Simulation summary

Calculations on a (111) film of copper (Cu) (about 8 Å thick, with aluminum in place of the outermost copper) with GGA-PBE yield a mean distance to the nearest neighbour of 2.568 Å, a height between the outermost atoms of 6.524 Å and a distance from a replaced site to the nearest atom of the rest of the film of 2.642 Å.
Calculations on a sheet of ZrSnS2Se2 (space group P2/m) (1 layer thick) with PBE+D3(BJ) yield a mean distance to the nearest neighbour of 2.620 Å, a height between the outermost atoms of 3.256 Å, a lattice constant a of 3.713 Å and a lattice constant b of 6.555 Å.
With r²SCAN, we obtain for the (100) surface of Cd3SeS2 (space group Imm2) (4.2 Å film) a mean distance to the nearest neighbour of 2.483 Å, a distance between the film's outermost nuclei of 2.830 Å and a shortest distance between two atoms of 2.460 Å.
With GGA-PBE, we obtain for the (100) surface of NaTaO3 (space group Cmcm) (7.2 Å film) a mean distance to the nearest neighbour of 1.980 Å, a distance between the film's outermost nuclei of 6.479 Å and a shortest distance between two atoms of 1.833 Å.
Calculations on a sheet of ZrTiSe4 (space group P2/m) (1 layer thick) with PBE+D3(BJ) yield a mean distance to the nearest neighbour of 2.591 Å, a height between the outermost atoms of 3.212 Å, a lattice constant a of 3.623 Å and a lattice constant b of 6.277 Å.
With GGA-PBE, we obtain for a LiZrTa(10-10) slab (space group P63/mmc) (4.1 Å slab) a mean distance to the nearest neighbour of 2.830 Å, a distance between the film's outermost nuclei of 4.116 Å and a shortest distance between two atoms of 2.780 Å.
With GGA-PBE, we obtain for a monoclinic GaAlO3(100) slab (6.0 Å slab) a mean distance to the nearest neighbour of 1.825 Å, a distance between the film's outermost nuclei of 4.012 Å and a shortest distance between two atoms of 1.787 Å.
With GGA-PBEsol, we obtain for a Cd3SSe2(10-10) slab (space group P-3m1) (13.6 Å slab) a mean distance to the nearest neighbour of 2.571 Å, a distance between the film's outermost nuclei of 13.08 Å and a shortest distance between two atoms of 2.458 Å.
Calculations on the (110) surface plane of molybdenum monocarbide (MoC) (space group F-43m) (6.6 Å slab) with GGA-PBEsol yield a mean distance to the nearest neighbour of 1.954 Å, a distance between the film's outermost nuclei of 5.157 Å and a shortest distance between two atoms of 1.911 Å.
Calculations on a MoAl5(10-10) slab (space group P6322) (12.7 Å slab) with GGA-PBEsol yield a mean distance to the nearest neighbour of 2.687 Å, a distance between the film's outermost nuclei of 11.34 Å and a shortest distance between two atoms of 2.592 Å.
Calculations on a C49 zirconium disilicide(001) slab (5.5 Å slab) with GGA-PBEsol yield a mean distance to the nearest neighbour of 2.528 Å, a distance between the film's outermost nuclei of 3.809 Å and a shortest distance between two atoms of 2.374 Å.
With r2SCAN+rVV10, we obtain for a sheet of yellow thallium iodide (1 layer thick) a mean distance to the nearest neighbour of 3.278 Å, a height between the outermost atoms of 3.529 Å and a lattice constant a of 4.909 Å.
Calculations on an AgAu(101) slab (space group P4/mmm) (7.0 Å slab) with GGA-PBEsol yield a mean distance to the nearest neighbour of 2.854 Å, a distance between the film's outermost nuclei of 4.715 Å and a shortest distance between two atoms of 2.854 Å.
With GGA-PBEsol, we obtain for a LiNiOS(11-20) slab (space group P3m1) (7.5 Å slab) a mean distance to the nearest neighbour of 1.929 Å, a distance between the film's outermost nuclei of 7.497 Å and a shortest distance between two atoms of 1.791 Å.
Calculations on a MnCoPtNi(110) slab (space group Pmm2) (6.4 Å slab) with GGA-PBEsol yield a mean distance to the nearest neighbour of 2.463 Å, a distance between the film's outermost nuclei of 4.554 Å and a shortest distance between two atoms of 2.411 Å.
Calculations on an AuCd(11-20) slab (space group P-6m2) (9.1 Å slab) with GGA-PBEsol yield a mean distance to the nearest neighbour of 2.788 Å, a distance between the film's outermost nuclei of 7.634 Å and a shortest distance between two atoms of 2.758 Å.
With GGA-PBE, we obtain for the (001) surface plane of manganese ditelluride (MnTe2) (space group Fd-3m) (5.5 Å slab) a mean distance to the nearest neighbour of 2.610 Å, a distance between the film's outermost nuclei of 3.237 Å and a shortest distance between two atoms of 2.602 Å.
Calculations on a CoNiCu(010) slab (space group Imm2) (9.0 Å slab) with GGA-PBE yield a mean distance to the nearest neighbour of 2.451 Å, a distance between the film's outermost nuclei of 7.251 Å and a shortest distance between two atoms of 2.426 Å.
Calculations on a MgSc2Ga2(100) slab (space group P4/mbm) (10.8 Å slab) with r²SCAN yield a mean distance to the nearest neighbour of 2.733 Å, a distance between the film's outermost nuclei of 9.494 Å and a shortest distance between two atoms of 2.533 Å.
With GGA-PBE, we obtain for a tetragonal Ba122(100) slab (space group I4/mmm) (4.0 Å slab) (remark: doubtful) a mean distance to the nearest neighbour of 2.479 Å, a distance between the film's outermost nuclei of 3.445 Å and a shortest distance between two atoms of 2.276 Å.
With GGA-PBE, we obtain for the (10-10) surface of FePd (space group R-3m) (5.5 Å film) a mean distance to the nearest neighbour of 2.533 Å, a distance between the film's outermost nuclei of 4.739 Å and a shortest distance between two atoms of 2.466 Å.
Calculations on a VNbN2(11-20) slab (space group P-6m2) (5.7 Å slab) with GGA-PBEsol yield a mean distance to the nearest neighbour of 1.988 Å, a distance between the film's outermost nuclei of 4.248 Å and a shortest distance between two atoms of 1.895 Å.
Calculations on a WCoAl(0001) slab (space group P3112) (4.3 Å slab) with DFT-LDA yield a mean distance to the nearest neighbour of 2.428 Å, a distance between the film's outermost nuclei of 2.853 Å and a shortest distance between two atoms of 2.363 Å.
Calculations on a PdNiSi2(010) slab (space group Pmc21) (5.8 Å slab) with GGA-PBEsol yield a mean distance to the nearest neighbour of 2.326 Å, a distance between the film's outermost nuclei of 4.709 Å and a shortest distance between two atoms of 2.294 Å.